Task: estimate the PBE+D3(BJ) result for monoclinic ScAuCl₄ (space group C2/m, No. 12).
Answer: average distance from the Sc site to its 6 nearest neighbors 2.507 Å

Q: What does DFT-PBE give for tetragonal ScFeLa₂O₆ (space group P4/mmm, No. 123)?
A: The average distance from the Sc site to its 6 nearest neighbors is 2.023 Å.

Task: estimate the DFT-PBEsol result for Cu2ScAlO4 (space group P2/m).
Answer: average distance from the Sc site to its 6 nearest neighbors 2.090 Å

Task: estimate the DFT-PBEsol result for monoclinic ScSbSTe₂ (space group Pm, No. 6).
Answer: average distance from the Sc site to its 6 nearest neighbors 2.835 Å